First-principles data

Q: What does r2SCAN+D4 give for H_i⁰ in Al2PAs (P3m1, #156) (48-atom supercell) (remark: doubtful)?
A: The net magnetic moment of the simulation cell (spin only) is 0.382 μ_B and the max. atomic spin moment ms is 0.017 μ_B.

Task: estimate the PBEsol result for Lu2TaNbO8 (P2).
Answer: ΔHf -3.28 eV/atom

Task: estimate the PET-OMAD-S (machine-learned potential) result for WMo5 (P4/mmm, #123).
Answer: mean atomic volume 15.4 Å³ per atom

Task: estimate the PBE result for a neutral O interstitial in Fe3Ni2 (C2/m) (30-atom cell).
Answer: DOS within ~0.4 eV of EF 0.936 states/eV per atom, spin polarization near the Fermi level -33.37 %, net magnetic moment of the simulation cell (spin only) 53.19 μ_B and max. atomic spin moment ms 2.668 μ_B

Q: What does rev-vdW-DF2 give for a nanosheet of BN (Fmm2, #42) (layer count 2)?
A: The electron affinity is 1.83 eV.
As measured, BN (cubic, F-43m) has an electron affinity of -0.3 eV.

Task: estimate the HSE06@PBE result for the CdZnTe2(11-20) surface (P3m1, #156) (film thickness 6.8 Å).
Answer: ionization potential 5.94 eV

Task: estimate the PBE result for ZrSi2GeO8 (P2/m).
Answer: ΔHf -2.36 eV/atom

Task: estimate the r2SCAN result for Sr3VMnO8 (R3m, #160).
Answer: max. atomic spin moment ms 1.682 μ_B

Q: What does PBEsol give for V_O⁰ (site 3 of 3) in Na2Sb4O11 (R-3c, #167) (supercell size: 34 atoms, reference: pure elements)?
A: The formation energy E_f is 3.19 eV.

Task: estimate the PET-OMat-S (machine-learned potential) result for ZrSnSe4 (P2/m, #10) (remark: doubtful: it includes the strain energy of another functional's geometry).
Answer: ΔHf -0.78 eV/atom

Q: What does r2SCAN give for In_Ge in GeSiCSn (P63mc, #186) (on 1 of 8 sublattice sites)?
A: The DOS within ~0.4 eV of EF is 0.096 states/eV per atom.

Task: estimate the PBEsol result for SnSiO4 (C2, #5).
Answer: theoretical energy band gap 2.52 eV

Q: What does r2SCAN give for Sc3InN4 (C2/m)?
A: The theoretical widest band gap in the vicinity of the Fermi level is 1.070 eV and the theoretical E_LUMO − E_HOMO is 1.070 eV.

Q: What does HSE06@PBE give for a sheet of tetragonal BiOBr (P4/nmm) (1 layer)?
A: The theoretical smallest direct gap is 4.023 eV.
In the lab, bulk BiOBr (P4/nmm) shows a smallest direct gap of 3.0 eV (293 K, optical absorption).

Q: What does r2SCAN+D3(BJ) give for the W2MoSi6(001) surface (C222, #21) (film thickness 19.8 Å)?
A: The work function Φ is 4.15 eV.

Task: estimate the PET-MAD-S 1.6 (machine-learned potential) result for Si3As3N (P63/m, #176).
Answer: isotropic shear modulus μ (Hill approximation) 38.23 GPa, modulus of elasticity (Hill average) 98.54 GPa, elastic tensor component C11 126.5 GPa, elastic tensor component C12 52.12 GPa, elastic tensor component C13 54.45 GPa and elastic tensor component C33 124.7 GPa

Q: What does LDA give for Na2Se2S (Cmc21, #36)?
A: The mean atomic volume is 22.2 Å³ per atom.

Task: estimate the PBEsol result for Tl3GaAl4 (R-3m, #166).
Answer: mean atomic volume 21.6 Å³ per atom

Q: What does PBEsol give for the LiZnPS4(100) surface (I-4, #82) (film thickness 8.6 Å)?
A: The electron affinity is 3.64 eV.

Task: estimate the SevenNet-0 (machine-learned potential) result for O_F (site 2 of 3) in Li6F5Cl (P2/m, #10) (on 1 of 10 sublattice sites).
Answer: substitutional energy 3.39 eV

Q: What does SevenNet-l3i5 (machine-learned potential) give for IrCoSi4 (R-3m)?
A: The ΔHf is -0.50 eV/atom.

Q: What does rev-vdW-DF2 give for the B11 ZrAg(001) surface (film thickness 6.5 Å) (remark: doubtful: it includes the strain energy of another functional's geometry)?
A: The specific surface energy is 2.64 J/m2.

Q: What does MACE-MPA-0+D3(BJ) (machine-learned potential) give for Sb_Se (next to 1 Cd and 3 Zn) in CdZnSSe (P3m1, #156) (on 1 of 8 sublattice sites)?
A: The substitutional energy is 2.01 eV.

Q: What does optB86b-vdW give for a nanosheet of Al5GaSe6 (remark: doubtful: it includes the strain energy of another functional's geometry)?
A: The ΔHf is -0.65 eV/atom.